DFT-LDA run on Sn2Ti2SSe7 (Cm, monoclinic), freestanding sheet, 1L nanosheet (remark: doubtful) finished: workfunction = 6.0 eV
DFT-LDA run on La8Al2Ge (C2/m), (010) surface, 7.8 Å film finished: workfunction = 3.4 eV
r2SCAN meta-GGA run on V2WSi2, (100) film, about 10 Å thick (on the ordered crystal's own axes), with Mo for the outermost V finished: workfunction = 4.7 eV
DFT (PBEsol) run on Mg2YAg, (110) film, about 7 Å thick, with Hg for the outermost Mg finished: workfunction = 3.6 eV
WC run on CuAuZr, film with its surfaces parallel to the (100) planes, thickness of about 8 Å, with substitution of the outermost Au by Ti finished: workfunction = 3.1 eV
HSE06 hybrid DFT run on (110)-oriented Al4ScY5 surface (P4/mmm, tetragonal), 5.0 Å thick layer finished: workfunction = 3.0 eV
r2SCAN meta-GGA run on (110)-oriented InCuTiMg surface (P4mm, tetragonal), 4.3 Å thick layer finished: workfunction = 3.9 eV
r2SCAN meta-GGA run on (110)-oriented AlIrSc2 surface (P4/mmm, tetragonal), 4.7 Å thick layer finished: workfunction = 3.8 eV